Within r2SCAN+rVV10, TiBr2I (Cmcm) (remark: doubtful) is found to have a spin polarisation in the vicinity of the Fermi level of 21.74 %.
Within BEEF-vdW, hexagonal MnAl₆Si₂(10-10) surface (P-62m) (5.9 Å thick film) (remark: doubtful) is found to have a spin polarisation in the vicinity of the Fermi level of 4.31 %.
The (110) surface of ScMnRh2 (Fm-3m) (4.4 Å film) was studied in DFT-r2SCAN (remark: doubtful), where its spin polarisation in the vicinity of the Fermi level equals 25.58 %.
tetragonal CaMnFeSi₂(100) surface (I-4m2) (7.7 Å thick film) was studied in optB86b-vdW (remark: doubtful), where its spin polarisation in the vicinity of the Fermi level equals -13.58 %.
A neutral Cu vacancy (site 2 of 2) in Ni3Cu4 (I4/mmm) (35-atom cell) was studied in DFT-r2SCAN (remark: doubtful), where its spin polarisation in the vicinity of the Fermi level equals -42.36 % and its total magnetic moment per cell equals 7.252 μB.
tetragonal MgFe₄Sn₆(100) surface (I-42m) (9.8 Å thick film) was studied in DFT-r2SCAN (remark: doubtful), where its spin polarisation in the vicinity of the Fermi level equals -20.43 %.
The (010) surface of Co5PdNi6 (Cmmm) (15.7 Å film) was studied in DFT-HSE06 (remark: doubtful), where its spin polarisation in the vicinity of the Fermi level equals 7.13 %.
Within HISS, the (110) surface of MnCu3Al4 (P4/mmm) (4.1 Å film) (remark: doubtful) is found to have a spin polarisation in the vicinity of the Fermi level of -14.27 %.